{"compound": "N2O* dissociation to NO* and N* on the Mo(110) surface with 2.3 preadsorbed EtCp ligands per nm²", "system": "1.75 nm² of surface per periodic cell", "method": "r²SCAN+rVV10//rev-vdW-DF2", "remark": "the same calculation in rev-vdW-DF2 missed its lab check on clean surfaces' barriers; an adsorbed state may be short-lived; it may split as it lands", "activation barrier from the adsorbed reactant [eV]": 0.60}
{"compound": "reaction TiCpCl3* → TiCpCl2* + Cl* on Si-terminated C54-TiSi2(111) precovered with 17.6 Ti per nm²", "system": "1.36 nm² of surface per periodic cell", "method": "RPBE//rev-vdW-DF2", "remark": "the program warned about an electronic state; an adsorbed state may be short-lived; it may split as it lands", "activation barrier from the adsorbed reactant [eV]": 0.21}
{"compound": "decomposition of chemisorbed or physisorbed CHN(CH)CH2CH2N to surface-bound CHN(CH)CH2CHN and H on Co/Si-terminated CoSi2(110)", "method": "rev-vdW-DF2", "remark": "this method missed its lab check", "activation barrier from the adsorbed reactant [eV]": 1.42}
{"compound": "reaction Si2Cl6* → 2 SiCl3* on Si-terminated tetragonal MoSi2(112) precovered with 3.0 (Cp) per nm²", "system": "1.65 nm² of surface per periodic cell", "method": "RPBE//rev-vdW-DF2", "remark": "the surface itself rearranges; the layer rearranges into a higher form than its reference, and a lower one may exist; the search may have missed a lower arrangement of the layer; DFT didn't follow the whole path; further bonds break past the saddle; the reactant is unbound in this method, so this means little", "activation barrier from the adsorbed reactant [eV]": 3.58}
{"compound": "reaction Ir(EtCp)(chd)* → Ir(chd)* + (EtCp)* on Ir(211) precovered with 7.7 NH per nm²", "system": "1.82 nm² cell, chd: 1,3-cyclohexadiene", "method": "RPBE//rev-vdW-DF2", "remark": "an adsorbate's ring lies on the surface, and has nearly left its metal; the reactant is unbound in this method, so this means little", "activation barrier from the adsorbed reactant [eV]": 0.42}
{"compound": "AlF2(a) → AlF(a) + F(a) on the Rh(100) facet", "method": "r²SCAN+rVV10//rev-vdW-DF2", "remark": "the same calculation in rev-vdW-DF2 missed its lab check", "activation barrier from the adsorbed reactant [eV]": 0.84}
{"compound": "the reaction Ru(chd)(CO)3* → Ru(CO)3* + chd* on Ru(10-15) precovered with 5.9 CO per nm²", "system": "1.69 nm² cell, chd: 1,3-cyclohexadiene", "method": "rev-vdW-DF2", "remark": "this method missed its lab check on clean surfaces' barriers; the barrier may be far too high, as the path may not begin at the reactant's lowest pose; DFT didn't follow the whole path", "activation barrier from the adsorbed reactant [eV]": 1.26}
{"compound": "the reaction CH3NC(CH3)NCH2* → CH3NC(CH3)N* + CH2* on Ni/Si-terminated NiSi(010) (axes b < a < c)", "method": "rev-vdW-DF2", "remark": "this method missed its lab check", "activation barrier from the adsorbed reactant [eV]": 1.40, "energy of the transition state relative to the gas-phase reactant [eV]": -2.45}
{"compound": "bond scission in N(CH3)2* yielding CH3NCH2* + H* on Si-terminated Mo3Si(110) after adsorption of an additional 11.8 Si atoms nm⁻²", "system": "1.35 nm² of surface per periodic cell", "method": "optB88-vdW//rev-vdW-DF2", "remark": "the same calculation in rev-vdW-DF2 missed its lab check on clean surfaces' barriers; the surface itself rearranges; the barrier may be too low, as DFT didn't follow the whole path", "activation barrier from the adsorbed reactant [eV]": 1.49, "reverse activation barrier from the separately adsorbed products [eV]": 1.35}
{"compound": "elementary step CC(O)CHC(CF)O* → CC(O)CHC(C)O* + F* on the Al/Cu-terminated η2-CuAl(001) surface, with cell axes ordered b < c < a", "method": "optB88-vdW//rev-vdW-DF2", "remark": "the same calculation in rev-vdW-DF2 missed its lab check; the surface itself rearranges", "activation barrier from the adsorbed reactant [eV]": 0.09}
{"compound": "the reaction HfBr2* → HfBr* + Br* on Hf/N-terminated HfN(100)", "method": "r²SCAN+rVV10//rev-vdW-DF2", "remark": "the same calculation in rev-vdW-DF2 missed its lab check", "activation barrier from the adsorbed reactant [eV]": 1.06}
{"compound": "reaction Ru(tmm)(CO)3* → Ru(CO)3* + tmm* on Al-terminated RuAl(100) precovered with 16.1 H per nm²", "system": "1.61 nm² cell, tmm: trimethylenemethane", "method": "rev-vdW-DF2", "remark": "this method missed its lab check on clean surfaces' barriers; DFT didn't follow the whole path", "activation barrier from the adsorbed reactant [eV]": 0.06, "energy of the transition state relative to the gas-phase reactant [eV]": -2.15}
{"compound": "the reaction Al(Me-amd)(C2H5)* → Al(Me-amd)* + C2H5* on Al/Cu-terminated θ-CuAl2(101)", "system": "Me-amd: N,N'-dimethylacetamidinate", "method": "optB88-vdW//rev-vdW-DF2", "remark": "the same calculation in rev-vdW-DF2 missed its lab check", "activation barrier from the adsorbed reactant [eV]": 0.70}
{"compound": "surface decomposition of CH3N(CH2)CH2* to CH3N(CH)CH2* + H* on the Al termination of Ni2Al3(10-11)", "method": "r²SCAN+rVV10//rev-vdW-DF2", "remark": "the same calculation in rev-vdW-DF2 missed its lab check", "activation barrier from the adsorbed reactant [eV]": 1.35}
{"compound": "reaction Zr(CH3CH(CH2)CH3)Cp2Cl* → Zr(CH3C(CH2)CH3)Cp2Cl* + H* on Al-terminated D023-ZrAl3(110)", "method": "optB88-vdW//rev-vdW-DF2", "remark": "the same calculation in rev-vdW-DF2 missed its lab check", "activation barrier from the adsorbed reactant [eV]": 1.10}
{"compound": "reaction Ni(iPr-amd)2* → Ni(iPr-amd)* + iPr-amd* on Al/Ni-terminated NiAl(110) precovered with 21.9 Ni per nm²", "system": "1.64 nm² cell, iPr-amd: N,N'-diisopropylacetamidinate", "method": "rev-vdW-DF2", "remark": "this method missed its lab check on clean surfaces' barriers; the barrier may be far too high, as the path may not begin at the reactant's lowest pose; the surface itself rearranges; the program warned about an electronic state", "activation barrier from the adsorbed reactant [eV]": 0.69, "energy of the transition state relative to the gas-phase reactant [eV]": -3.89}